First-principles data

- CoZrP$_{2}$ (space group P4/nmm), +3% strain along [001], no Poisson relaxation: DFT-LDA density of states within about 0.2 eV of the Fermi level 0.637 states/eV per atom
- BaPd$_{2}$CTe (space group P4mm), -3% biaxial strain parallel to (001), zero out-of-plane strain: DFT (PBEsol) density of states within about 0.2 eV of the Fermi level 0.369 states/eV per atom, energy relative to the unstrained cell 22.96 meV/atom, mean in-plane stress, positive in tension -6.437 GPa
- VNbO4 (space group Cmmm): r2SCAN meta-GGA density of states within about 0.2 eV of the Fermi level 0.405 states/eV per atom, spin polarisation near the Fermi level 82.22 %, largest spin moment on one atom 1.635 μB
- InGaAs2 (space group R-3m): PBE+D3+SOC density of states within about 0.2 eV of the Fermi level 0.558 states/eV per atom, mean Fermi velocity 7.391 10⁵ m/s